Computed values

- La6AsP2Te3 [P-1, triclinic], neutral vacancy on the tellurium sublattice (V_Te) (site 1 of 2), pure-element reservoirs, 36-atom supercell: GGA-PBEsol ΔE_f 3.95 eV
- La2Cu3Ga [Fmmm], neutral La-on-Ga antisite, 36-atom cell, from the pure elements: r2SCAN+SOC (remark: doubtful: it includes the strain energy of another functional's geometry) ΔE_f 2.02 eV
- ordered Sn0.4375Si0.0625Ge0.5 [P1, triclinic], neutral silicon on the tin site (Si_Sn) (site 1 of 7), pure-element reservoirs, 32-atom supercell: HSE (remark: doubtful: it includes the strain energy of another functional's geometry) ΔE_f 0.38 eV
- In3CuCa3Si2 [P31m, trigonal], neutral vacancy on the silicon sublattice (V_Si), pure-element reservoirs, 27-atom supercell: r2SCAN+D3(BJ) ΔE_f 0.82 eV
- AlCoTi [I4mm, tetragonal], neutral vacancy on the cobalt sublattice (V_Co), pure-element reservoirs, 27-atom supercell: r2SCAN+rVV10 ΔE_f 1.27 eV
- Ni9PtMn2 [Cmmm, orthorhombic], neutral nitrogen interstitial (N_i), pure-element reservoirs, 24-atom supercell: r²SCAN (remark: doubtful: it includes the strain energy of another functional's geometry) ΔE_f 0.79 eV
- VSe2 (vanadium diselenide) [P6_3/mmc, hexagonal], neutral nitrogen interstitial (N_i), 36-site supercell, μ_V at the V-rich limit: rVV10 ΔE_f 1.40 eV
- InSrGeH [P3m1, trigonal], neutral vacancy on the indium sublattice (V_In), pure-element reservoirs, 36-atom supercell: vdW-DF3-opt1 (remark: doubtful: it includes the strain energy of another functional's geometry) ΔE_f 2.09 eV
- MoPAs [C2/m, monoclinic], neutral molybdenum on the arsenic site (Mo_As), pure-element reservoirs, 36-atom supercell: r2SCAN-L (remark: doubtful: it includes the strain energy of another functional's geometry) ΔE_f 2.08 eV
- Zr4Hf3CN6 [P1, triclinic], neutral vacancy on the zirconium sublattice (V_Zr) (site 2 of 4), pure-element reservoirs, 28-atom supercell: PET-OMat-S (machine-learned potential) ΔE_f 3.82 eV
- IrBaCsH6 [F-43m, cubic], neutral barium interstitial (Ba_i), pure-element reservoirs, 72-atom supercell: GGA-PBEsol ΔE_f 1.81 eV
- Ti2MgCaO6 [R3, rhombohedral], neutral vacancy on the calcium sublattice (V_Ca), pure-element reservoirs, 40-atom supercell: HSE ΔE_f 10.22 eV
- Zn7S5Se2 [Imm2, orthorhombic], neutral vacancy on the sulfur sublattice (V_S) (site 3 of 3), pure-element reservoirs, 28-atom supercell: GGA-PBEsol ΔE_f 3.66 eV
- BeGaAlTe4 [I-4], neutral Te vacancy, 35-atom cell, from the pure elements: r2SCAN-L (remark: doubtful: it includes the strain energy of another functional's geometry) ΔE_f 2.42 eV
- SrMg2Ti2O7 [Imm2], neutral Sr interstitial, 24-atom cell, from the pure elements: r2SCAN+D3(BJ) (remark: doubtful: it includes the strain energy of another functional's geometry) ΔE_f 3.76 eV
- ordered Ga0.5Al0.5N [P4/nmm, tetragonal], neutral vacancy on the aluminum sublattice (V_Al), pure-element reservoirs, 32-atom supercell: PET-OMat-S (machine-learned potential) ΔE_f 6.70 eV
- Pb4SeTe3 [Pm], neutral Se-on-Te antisite (site 2 of 3), 32-atom cell, from the pure elements: GGA-PBEsol ΔE_f -0.29 eV
- VCdO3 [Pnma, orthorhombic], neutral vacancy on the oxygen sublattice (v_O) (4-fold site), pure-element reservoirs, 40-atom supercell: GGA-PBEsol ΔE_f 3.66 eV
- AlIn5NP5 [Cm, monoclinic], neutral vacancy on the indium sublattice (V_In) (site 1 of 5), pure-element reservoirs, 24-atom supercell: r2SCAN+D4 ΔE_f 4.53 eV
- Pb4SnS4Se [C2/m], neutral Sn-on-Pb antisite (next to 6 S), 30-atom cell, from the pure elements: r²SCAN ΔE_f 0.54 eV
- Sn2Zn2NaK3 [Pm, monoclinic], neutral vacancy on the potassium sublattice (V_K) (site 3 of 3), pure-element reservoirs, 32-atom supercell: r²SCAN ΔE_f 1.18 eV
- NbTaTi2C4 [Pmmm, orthorhombic], neutral tantalum on the titanium site (Ta_Ti), pure-element reservoirs, 32-atom supercell: PET-OMAD-S (machine-learned potential) ΔE_f 0.52 eV
- Zn7CdS6Se2 [P1, triclinic], neutral vacancy on the zinc sublattice (V_Zn) (site 5 of 7), pure-element reservoirs, 32-atom supercell: r²SCAN ΔE_f 3.79 eV
- ZrMo3S5Te3 [P3m1], neutral Te-on-S antisite (site 2 of 5), 36-atom cell, from the pure elements: rVV10 ΔE_f 0.84 eV
- Sn3ZnPt4Ca2 [P-4m2, tetragonal], neutral vacancy on the platinum sublattice (V_Pt) (site 2 of 3), pure-element reservoirs, 30-atom supercell: HSE (remark: doubtful: it includes the strain energy of another functional's geometry) ΔE_f 0.74 eV
- K2TiS3 [C2/c], neutral Ti vacancy, 24-atom cell, from the pure elements: PET-OMat-S+D3(BJ) (machine-learned potential) ΔE_f 5.61 eV
- WIrO5 [Amm2, orthorhombic], neutral vacancy on the oxygen sublattice (V_O) (next to 1 Ir and 1 W), pure-element reservoirs, 28-atom supercell: r²SCAN ΔE_f 3.68 eV
- La2Mg6Si3 [P31m, trigonal], neutral vacancy on the magnesium sublattice (V_Mg) (7-fold site), pure-element reservoirs, 66-atom supercell: vdW-DF2 (remark: doubtful: it includes the strain energy of another functional's geometry) ΔE_f 0.98 eV
- SnNb2MoS8 [P3m1], neutral S vacancy (site 7 of 8), 36-atom cell, from the pure elements: r2SCAN+rVV10 ΔE_f 3.31 eV
- Y2ScCu3 [P4/mmm], neutral Y vacancy, 24-atom cell, from the pure elements: OFR2 (remark: doubtful: it includes the strain energy of another functional's geometry) ΔE_f 2.06 eV
- Ga5InAs3Sb3 [Pm, monoclinic], neutral indium on the arsenic site (In_As) (site 3 of 3), pure-element reservoirs, 24-atom supercell: SCAN+rVV10 (remark: doubtful: it includes the strain energy of another functional's geometry) ΔE_f 1.33 eV
- AlAgZr2 [P4/mmm, tetragonal], neutral zirconium on the silver site (Zr_Ag), pure-element reservoirs, 32-atom supercell: HSE (remark: doubtful: it includes the strain energy of another functional's geometry) ΔE_f 0.91 eV